DFT results

Formula, Space group, Functional, Result
PbMnNpO5, P-1, r2SCAN+U shifted to the HSE06 gap, refractive index in the long-wavelength limit 2.25; high-frequency dielectric constant ε∞ 5.08; RI at 589 nm 2.40; long-wavelength birefringence 0.192; birefringence at 589 nm 0.220; photon energy at which the direct absorption coefficient reaches 1 μm⁻¹ 2.66 eV
BaAl2Si2, P-3m1, r²SCAN, electric field gradient Vzz at Ba -6.17 ×10²¹ V/m²; ηQ(Ba) 0.00; unsigned quadrupole coupling constant (QCC) of Ba 35.2 MHz; position of the highest-frequency peak in the barium NQR spectrum 17.6 MHz; electric field gradient Vzz at Al 0.07 ×10²¹ V/m²; ηQ(Al) 0.00
RbK2CmV2O8, P-3m1, r²SCAN, average Bader volume per Rb atom 26.8 Å3; average Bader volume per K atom 19.5 Å3; mean Bader volume per curium atom 17.2 Å3; average Bader volume per V atom 7.6 Å3; average Bader volume per O atom 17.9 Å3
Bi4V2O11, P-1, r²SCAN, C45 -6.8 GPa; C46 1.3 GPa; C56 -1.7 GPa
Ag2MgMnCl6, R3, r2SCAN+U, effective mass of conduction electrons within the a–b plane 0.35 m_0; electron m* (∥ c) 0.39 m_0
Tl2LaNpS4, P2/m, r2SCAN+rVV10 shifted to the HSE06 gap, calculated E_onset − Eg 0.29 eV; photon energy at which the direct absorption coefficient reaches 10 μm⁻¹ 2.58 eV; α_dir(589 nm) 0.071 per μm; ideal solar cell efficiency for a 0.5 μm thick absorber with direct absorption only 14.8 %
ordered K0.25Li0.75NiF3, Im-3, HSE, calculated band gap Eg 6.34 eV
C18H22N2O4, P-1, r2SCAN+rVV10, average Bader volume per C atom 8.7 Å3; average Bader volume per H atom 6.0 Å3; average Bader volume per O atom 17.5 Å3; average Bader volume per N atom 13.9 Å3
B2 ZrCu, -, r²SCAN, interband ε2 at 3 eV 9.9; interband ε2 at 5 eV 8.4
CoAl2, Fd-3m, r²SCAN, elastic shear modulus 83.2 GPa; Young modulus 209 GPa; Poisson coefficient 0.26; D_calc 4.79 g/cm³; bulk modulus −V(∂P/∂V) 144 GPa; AU 0.17
C8H20Cl2CoN4O4, P-1, r2SCAN+rVV10 shifted to the HSE06 gap, refractive index in the long-wavelength limit 1.59; high-frequency dielectric constant ε∞ 2.52; RI at 589 nm 1.60; long-wavelength birefringence 0.124; birefringence at 589 nm 0.131; Abbe number Vd 56
Rh2CrGe, I4/mmm, HSE, calculated band gap Eg 0.00 eV